First-principles data

Compound, Symmetry, System, Method, Remark, Result
tetragonal cupric oxide, "P42/mmc, #131", "Co_{Cu}, site fraction 1/16", r²SCAN, -, unit-cell parameter a 2.880 Å; c lattice constant 5.160 Å; mean dopant–neighbour distance over the 4 closest atoms 1.846 Å; volume change per atom -0.325 %
monoclinic Hg3HfS2Cl6, "P21/c, #14", "Te_{Cl} (site 2 of 3), site fraction 1/24", HSE, -, calculated width of the largest electronic gap close to EF 1.525 eV; calculated HOMO-LUMO energy gap ΔEHL 1.401 eV; net spin magnetization integrated over the cell 1 μB; max. atomic spin moment ms 0.533 μB
monoclinic tantalum niobium silicide TaNb4Si3, "C2/c, #15", "V_{Nb}^{0}, periodic cell with 32 atoms", SOGGA, -, mean density of states in a window of roughly ±0.4 eV centred on EF 0.596 states/eV per atom
triclinic WMo9Ge4Si2, "P1, #1", "Al_{Si} (next to 10 Mo), site fraction 1/4", SevenNet-l3i5 (machine-learned potential), -, ΔE_sub 0.46 eV
tetragonal Ta-Ir compound Ta8Ir, "I4/mmm, #139", "V_{Ta}^{0} (14-fold site), 27-site supercell, μ_Ta at the Ta-rich limit", optPBE-vdW, doubtful: it includes the strain energy of another functional's geometry, ΔEf 3.26 eV
cubic Mg-Co compound MgCo, "Fd-3m, #227", "Cu_{Co} (site 1 of 2), site fraction 1/12", GGA-PBEsol, -, mean density of states in a window of roughly ±0.4 eV centred on EF 0.976 states/eV per atom; spin polarization around the Fermi energy -37.80 %; net spin magnetization integrated over the cell 10.9 μB; max. atomic spin moment ms 1.456 μB
trigonal NiSiP2, "P3m1, #156", -, HISS, -, mean density of states in a window of roughly ±0.4 eV centred on EF 0.220 states/eV per atom
monoclinic cadmium mercury zinc sulfide Cd2Hg2ZnS5, "Cm, #8", "V_{Cd}^{0} (site 1 of 2), pure-element reservoirs, 50-atom supercell", GGA-PBEsol, doubtful, ΔEf 3.42 eV